DFT results

Calculations on Ba1 Co2 O7 Si2 (C2/c) with r2SCAN+U yield a rms displacement along one axis at 298 K (Ba) of 0.098 Å, a rms displacement along one axis at 298 K (Co) of 0.089 Å, a rms displacement along one axis at 298 K (Si) of 0.077 Å and a rms displacement along one axis at 298 K (O) of 0.104 Å. Calculations on safflorite (cobalt diarsenide) (Pnnm) with HSE06 + spin-orbit coupling yield a undoped conductivity over relaxation time (300 K) of 330 ×10¹⁸ per Ω m s, a undoped conductivity over relaxation time (600 K) of 330 ×10¹⁸ per Ω m s and a undoped conductivity over relaxation time (900 K) of 340 ×10¹⁸ per Ω m s. Calculations on Ba1 Cr2 O14 P4 (P-1) (at 300 K) with r2SCAN+U yield a lattice thermal conductivity within one 100 nm grain (a) of 3.5 W/(m K), a lattice thermal conductivity within one 100 nm grain (b) of 3.3 W/(m K) and a lattice thermal conductivity within one 100 nm grain (c) of 3.0 W/(m K). With r2SCAN + spin-orbit coupling, we obtain for negative charge carriers (e⁻) in Ba1 N4 Ta2 (Cc) a Seebeck coefficient at 600 K (doping 1e+18 per cm³) of -737 μV/K, a Seebeck coefficient at 600 K (doping 1e+19 per cm³) of -539 μV/K, a Seebeck coefficient at 600 K (doping 1e+20 per cm³) of -343 μV/K and a Seebeck coefficient at 600 K (doping 1e+21 per cm³) of -159 μV/K. Calculations on tin(II) selenide (P2_1/m) with r2SCAN+rVV10 yield a mean phonon frequency (Sn) of 84 cm-1 and a mean phonon frequency (Se) of 118 cm-1. With r2SCAN + spin-orbit coupling, we obtain for Li2 O3 Ta1 (C2/m) (remark: The undoped crystal's own electrons and holes change the coefficient by 10 μV/K or more up to 10¹⁸ per cm³ at 600 K and up to 10¹⁹ at 900 K, and the second set's often at heavier doping and lower temperature too. Those values hang on the gap, and on giving electrons and holes the same relaxation time. r2SCAN usually makes a gap too narrow. HSE06 gives these bands a gap of 1.46 eV) a undoped Seebeck coefficient (best conducting, 600 K) of -24 μV/K, a undoped Seebeck coefficient (best conducting, 900 K) of -38 μV/K, a undoped Seebeck coefficient (second, 600 K) of 475 μV/K, a undoped Seebeck coefficient (second, 900 K) of 394 μV/K, a undoped Seebeck coefficient (third, 600 K) of -468 μV/K and a undoped Seebeck coefficient (third, 900 K) of -324 μV/K. Calculations on Ba4Ir3O10 (P21/c) with r²SCAN yield a rms displacement at 298 K (Ba, a) of 0.080 Å, a rms displacement at 298 K (Ba, b) of 0.111 Å, a rms displacement at 298 K (Ba, c) of 0.091 Å, a rms displacement at 298 K (Ir, a) of 0.064 Å, a rms displacement at 298 K (Ir, b) of 0.063 Å and a rms displacement at 298 K (Ir, c) of 0.065 Å. With r2SCAN+rVV10, we obtain for Ba3Ag2S4 (C2/m) (at 300 K) a frequency below which heat is carried (50%) of 33 cm-1 and a frequency below which heat is carried (90%) of 109 cm-1. With r2SCAN + spin-orbit coupling, we obtain for electrons in Ba2Ca2BiSbO (I4mm) (remark: The undoped crystal's own electrons and holes change the coefficient by 10 μV/K or more up to 10¹⁸ per cm³ at 600 K and up to 10¹⁹ at 900 K, and the second set's often at heavier doping and lower temperature too. Those values hang on the gap, and on giving electrons and holes the same relaxation time. r2SCAN usually makes a gap too narrow. HSE06 gives these bands a gap of 0.39 eV) a highest power factor over relaxation time (300 K) of 2.4 ×10¹⁰ W/(m K² s), a highest power factor over relaxation time (600 K) of 6.5 ×10¹⁰ W/(m K² s) and a highest power factor over relaxation time (900 K) of 11 ×10¹⁰ W/(m K² s). With r2SCAN+rVV10, we obtain for arsenic(III) iodide (R-3) a rms displacement at 298 K (As, c) of 0.177 Å, a rms displacement at 298 K (As, perpendicular to c) of 0.149 Å, a rms displacement at 298 K (I, c) of 0.171 Å and a rms displacement at 298 K (I, perpendicular to c) of 0.158 Å. Calculations on Bi3 La1 Mg3 (R-3) with r2SCAN + spin-orbit coupling (remark: The undoped crystal's own electrons and holes change the coefficient by 10 μV/K or more up to 10¹⁸ per cm³ at 600 K and up to 10¹⁹ at 900 K, and the second set's often at heavier doping and lower temperature too. Those values hang on the gap, and on giving electrons and holes the same relaxation time. r2SCAN usually makes a gap too narrow. HSE06 gives these bands a gap of 0.48 eV) yield a undoped conductivity over relaxation time (a, 300 K) of 0.00015 ×10¹⁸ per Ω m s, a undoped conductivity over relaxation time (a, 600 K) of 0.073 ×10¹⁸ per Ω m s, a undoped conductivity over relaxation time (a, 900 K) of 0.67 ×10¹⁸ per Ω m s, a undoped conductivity over relaxation time (c, 300 K) of 0.00013 ×10¹⁸ per Ω m s, a undoped conductivity over relaxation time (c, 600 K) of 0.060 ×10¹⁸ per Ω m s and a undoped conductivity over relaxation time (c, 900 K) of 0.55 ×10¹⁸ per Ω m s. With r²SCAN, we obtain for Gd3 Nb1 O7 (P-1) (at 300 K) a cubic forces at classical thermal displacements percent of harmonic of 14, a four phonon percent of heat carrying phonons scattering of 16 and a tunnelling percent of conductivity of 27. Calculations on Ag2CdSnTe3S (Cm) with r2SCAN+rVV10 yield a mean on site force constant (Ag) of 52 N/m, a mean on site force constant (Cd) of 71 N/m, a mean on site force constant (Sn) of 157 N/m, a mean on site force constant (Te) of 105 N/m and a mean on site force constant (S) of 118 N/m. Calculations on Be1 Ce3 Cr1 S7 (P6_3) (at 300 K) with r²SCAN yield a median free path (heat carriers) of 46 nm, a median speed (heat carriers) of 2.4 km/s and a median lifetime (heat carriers) of 18 ps. With r2SCAN+U and PBEsol+U, we obtain for Ag2NiMnO4 (P2/m) a static dielectric constant of 14. With r²SCAN, we obtain for Zn2TeO5 (C2/c) a mean on site force constant (Zn) of 144 N/m, a mean on site force constant (Te) of 715 N/m and a mean on site force constant (O) of 231 N/m.